OH-terminated amorphous HfO2 (6.7 OH nm⁻²), H2O adsorbed on a full inhibitor layer of pivalic acid (bound by tBuCOOH + OH* → C5H9O2* + H2O; 3.3 per nm²), A = 1.19 nm² per cell | optB88-vdW//r²SCAN+rVV10 (remark: r2SCAN+rVV10 missed its lab check on layers' densities and losses; includes a rearrangement of the surface; one patch of a glass that a learned potential made) | molecular adsorption energy, E(surface + molecule) − E(surface) − E(molecule) -0.86 eV
TiN(111), with a full layer of O in the places of the next N, and H on one O in three, carrying the product of O-H* + RuCpEt(CO)2 → O-RuEt(CO)2* + CpH, H2 adsorbed, A = 0.93 nm² per cell | optB88-vdW//r²SCAN+rVV10 (remark: not checked against measurements; the precursor's own reaction is doubtful) | molecular adsorption energy, E(surface + molecule) − E(surface) − E(molecule) -0.14 eV